MgGe2Sn3O6 (space group P4mm, #99) was studied in HSE06@PBE, where its calculated VBM–CBM gap equals 2.05 eV.

Within GFN1-xTB (tight binding), Ge3C (space group P-4m2, #115) (-1.2% biaxial strain parallel to (110)) is found to have a calculated VBM–CBM gap of 0.00 eV.

monoclinic zinc tungstate was studied in GW (G0W0 from PBEsol), where its calculated VBM–CBM gap equals 4.32 eV.

monoclinic strontium carbide was studied in DFT-LDA, where its calculated VBM–CBM gap equals 1.92 eV.

Within DFT (PBE), Sc2LuAlO6 (space group P-6m2) (+3% uniaxial strain along [0001]) is found to have a calculated VBM–CBM gap of 3.54 eV.

ordered Hf0.5Ti0.5GeSi (space group C2, #5) (-1.6% [001] uniaxial strain) was studied in SCAN, where its calculated VBM–CBM gap equals 0.00 eV.

Within TPSS, TiMo3S8 (space group P-6m2) is found to have a calculated VBM–CBM gap of 0.00 eV.

YLuSi2O7 (space group C2, #5) (+1% [001] uniaxial strain) was studied in HSE06@PBE, where its calculated VBM–CBM gap equals 6.81 eV.

ordered Mg0.5Zn0.5Rh2O4 (space group F-43m, #216) was studied in HSE06@PBE, where its calculated VBM–CBM gap equals 2.65 eV.

ordered Ga0.75In0.25As (space group Cm, #8) was studied in revPBE+D3(BJ), where its calculated VBM–CBM gap equals 0.00 eV. In experiments on Ga0.75In0.25As (alloy, F-43m), the band gap is 1.18 eV (film, strained on GaAs, optical measurement).

Within GW (G0W0 from PBE), ordered In0.5Al0.5P0.5Sb0.5 (space group Pmm2, #25) is found to have a calculated VBM–CBM gap of 0.52 eV.

TiPBr (space group P3m1, #156) (-1.5% biaxial strain parallel to (0001)) was studied in LDA (VWN), where its calculated VBM–CBM gap equals 0.89 eV.

aluminum tantalate (AlTaO4) (space group Cmc21, #36) (at p = 6 GPa) was studied in DFT (PBEsol), where its calculated VBM–CBM gap equals 3.00 eV.

Within DFT (PBE), MoVC2 (space group P-3m1, #164) is found to have a calculated VBM–CBM gap of 0.00 eV.

Within GW (G0W0 from PBE), TiSi2O6 (space group C222) is found to have a calculated VBM–CBM gap of 7.07 eV.

Within DFT (r2SCAN), AgCuPdSn (space group Pm, #6) is found to have a calculated VBM–CBM gap of 0.00 eV.

Within HSE03, CuAlSn2O6 (space group Pmm2, #25) is found to have a calculated VBM–CBM gap of 0.00 eV.

Within HSE06@PBE, SnGe3Se4 (space group Pm) (+0.75% biaxial strain in the (001) plane) is found to have a calculated VBM–CBM gap of 1.15 eV.

ordered Sn0.2Si0.8C (space group P3m1, #156) was studied in GW (G0W0 from PBE), where its calculated VBM–CBM gap equals 1.30 eV.

ordered W0.5Mo0.5STe (space group P-6m2, #187) (-1.5% [1-100] uniaxial strain) was studied in DFT-LDA, where its calculated VBM–CBM gap equals 0.00 eV.

CsTiICl2 (space group P4/mmm, #123) (-1.5% [100] uniaxial strain) was studied in LDA (VWN), where its calculated VBM–CBM gap equals 0.00 eV.

ordered InAs0.5P0.5 (space group P3m1, #156) (-1% biaxial strain parallel to (0001)) was studied in B3PW91, where its calculated VBM–CBM gap equals 1.03 eV.

Within MS2, fluorite-type PtAl2 (space group Fm-3m) (-1% biaxial strain in the (001) plane) is found to have a calculated VBM–CBM gap of 0.00 eV. In experiments on unstrained PtAl2 (Fm-3m), the band gap is 0 eV (a metal, no gap).

Zr3NbC4 (space group R-3m, #166) was studied in DFT (PBE), where its calculated VBM–CBM gap equals 0.00 eV.